KNd(SO₄)₂·H₂O in P2₁/c, #14, N substituting for O (N_O), site multiplicity 4, Wyckoff letter e, coordinates 0.3 0.54 0.53 | hybrid DFT (HSE06) (remark: 4f levels left out) | transition level above valence band (+1/0) 2.41 eV | transition level below conduction band (+1/0) 5.12 eV | transition level above valence band (0/-1) 3.45 eV | transition level below conduction band (0/-1) 4.08 eV
ordered Ga₀.₂₅Al₀.₇₅As in P-43m, #215, As on the Al site (As_Al) | r²SCAN with HSE06 band edges | zero phonon line (hole capture at charge 0) 1.07 eV | relaxation energy (hole capture at charge 0) 0.12 eV | emission peak if radiative (hole capture at charge 0) 0.96 eV | emission width at 300 K (hole capture at charge 0) 0.18 eV